HSE06 on r²SCAN geometries run on amorphous form of InGaZnO4, In atom (neighbours O at 2.07, 2.10, 2.13, 2.20, 2.28 and 2.62 Å; nearest metal Zn at 3.02 Å; 5.27 Å from the defect) at an O vacancy (charge +1; the missing O was bonded to 1 In, 1 Ga and 1 Zn; nearest metals Zn at 1.9 Å, Ga at 2.0 Å, In at 2.6 Å, Ga at 2.6 Å and In at 2.9 Å) (remark: a learned potential made the glass; it may ionize in a larger cell; this form is never the stable one in HSE06) finished: s-orbital spin population in the atom's PAW sphere = 0.005 electrons, p-projected spin density integrated over the atomic PAW sphere = 0.002 electrons, d spin density integrated over the atom's PAW sphere = 0.001 electrons